First-principles data

When O at the Σ9 (114)[1-10] symmetric tilt grain boundary in fcc Rh (one solute atom per 1.23 nm²) is calculated with RPBE (remark: the same calculation in r2SCAN missed its lab check), the segregation energy from an interstitial site in bulk Rh (negative if bound) (most stable site) is -1.13 eV.